Simulation summary

We ran DFT-r2SCAN on Zr3BSe2 (space group Fddd) and found that its Zr 4d partial density of states at the Fermi level per eV per Zr atom is 0.46, its B 2p partial density of states at the Fermi level per eV per B atom is 0.037 and its Se 4p partial density of states at the Fermi level per eV per Se atom is 0.037.
When In4GaBi2 (space group Cmmm) is calculated with r2SCAN+rVV10, the In 5s partial density of states at the Fermi level per eV per In atom is 0.15, the In 5p partial density of states at the Fermi level per eV per In atom is 0.21, the Ga 4s partial density of states at the Fermi level per eV per Ga atom is 0.15, the Ga 4p partial density of states at the Fermi level per eV per Ga atom is 0.17, the Bi 6s partial density of states at the Fermi level per eV per Bi atom is 0.036 and the Bi 6p partial density of states at the Fermi level per eV per Bi atom is 0.58.
We ran DFT-r2SCAN on Mg2Rh (space group P-62m) and found that its Rh 4d partial density of states at the Fermi level per eV per Rh atom is 0.31.
When Y3AuZn3 intermetallic (space group Imm2) is calculated with DFT-r2SCAN, the Y 4d partial density of states at the Fermi level per eV per Y atom is 1.12, the Au 5d partial density of states at the Fermi level per eV per Au atom is 0.069 and the Zn 3d partial density of states at the Fermi level per eV per Zn atom is 0.012.
When La3Mg4Cu4 intermetallic (space group Immm) is calculated with DFT-r2SCAN, the La 5d partial density of states at the Fermi level per eV per La atom is 1.36, the La 4f partial density of states at the Fermi level per eV per La atom is 0.14 and the Cu 3d partial density of states at the Fermi level per eV per Cu atom is 0.076.
We ran DFT-r2SCAN on uranium nickel boride (U2Ni21B6) (space group Fm-3m) and found that its U 6d partial density of states at the Fermi level per eV per U atom is 0.42, its U 5f partial density of states at the Fermi level per eV per U atom is 2.33, its Ni 3d partial density of states at the Fermi level per eV per Ni atom is 0.63 and its B 2p partial density of states at the Fermi level per eV per B atom is 0.30.
We ran DFT-r2SCAN on La6In5Sn intermetallic (space group Cmmm) and found that its La 5d partial density of states at the Fermi level per eV per La atom is 0.40, its La 4f partial density of states at the Fermi level per eV per La atom is 0.078, its In 5s partial density of states at the Fermi level per eV per In atom is 0.054, its In 5p partial density of states at the Fermi level per eV per In atom is 0.23, its Sn 5s partial density of states at the Fermi level per eV per Sn atom is 0.053 and its Sn 5p partial density of states at the Fermi level per eV per Sn atom is 0.23.
When potassium thallium nickel bromide (KTl2NiBr6) (space group P21/c) is calculated with r2SCAN+U+rVV10, the Tl 6s partial density of states at the Fermi level per eV per Tl atom is 0.82, the Tl 6p partial density of states at the Fermi level per eV per Tl atom is 0.042, the Ni 3d partial density of states at the Fermi level per eV per Ni atom is 0.073 and the Br 4p partial density of states at the Fermi level per eV per Br atom is 0.56.
When scandium palladium silicide (Sc3PdSi3) (space group C2/m) is calculated with DFT-r2SCAN, the Sc 3d partial density of states at the Fermi level per eV per Sc atom is 0.61, the Pd 4d partial density of states at the Fermi level per eV per Pd atom is 0.17 and the Si 3p partial density of states at the Fermi level per eV per Si atom is 0.18.
When palladium copper antimonide (Pd4CuSb) (space group Cmmm) is calculated with DFT-r2SCAN, the Pd 4d partial density of states at the Fermi level per eV per Pd atom is 0.31, the Cu 3d partial density of states at the Fermi level per eV per Cu atom is 0.15, the Sb 5s partial density of states at the Fermi level per eV per Sb atom is 0.085 and the Sb 5p partial density of states at the Fermi level per eV per Sb atom is 0.47.
We ran DFT-r2SCAN on iron zinc carbide (Fe3ZnC) (space group R-3m) and found that its Fe 3d partial density of states at the Fermi level per eV per Fe atom is 0.48, its Zn 3d partial density of states at the Fermi level per eV per Zn atom is 0.008 and its C 2p partial density of states at the Fermi level per eV per C atom is 0.054.
When FeRhIr intermetallic (space group I4mm) is calculated with DFT-r2SCAN, the Fe 3d partial density of states at the Fermi level per eV per Fe atom is 0.58, the Rh 4d partial density of states at the Fermi level per eV per Rh atom is 1.04 and the Ir 5d partial density of states at the Fermi level per eV per Ir atom is 1.07.